DFT results

Formula  Symmetry  Case  experiment  Functional  Remark  Result
orthorhombic Ni₃Ti₂  Cmcm  -  -  GGA-PBEsol  -  volume per atom 12.4 Å³/atom
monoclinic Sn₂AuPd₈(110) surface  C2/m  film thickness 7.8 Å  -  GGA-PBEsol  -  surface formation energy 1.63 J m⁻²
tetragonal InZnSr₄(110) surface  P4/mmm  film thickness 11.2 Å  -  GGA-PBEsol  -  WF 2.77 eV
tetragonal Ga₂Te₃  I4₁md  -  Ga2Te3 (F-43m): band gap = 1.1 eV (298 K)  HSE  -  theoretical maximum bandgap in the neighbourhood of the Fermi energy 1.729 eV; theoretical electronic gap between occupied and empty levels 1.729 eV
Pd2Cu  I4/mmm  Ag substituting for Cu, 1 in 9  -  GGA-PBEsol  -  energy of substitution 0.45 eV
Mg3RhAl3Si2  P-62m  -  -  r2SCAN+SOC  doubtful  density of states within about 0.2 eV of the Fermi energy 0.364 states/eV per atom
rhombohedral Cu₂Ag₃  R3̄m  neutral Ag-site vacancy (next to 9 Ag and 3 Cu), supercell of 35 atoms  -  GGA-PBEsol  -  density of states within about 0.4 eV of the Fermi energy 0.286 states/eV per atom
tetragonal Rb₂TeO₄  I4/mmm  -  -  HISS  -  theoretical maximum bandgap in the neighbourhood of the Fermi energy 3.785 eV; theoretical electronic gap between occupied and empty levels 3.785 eV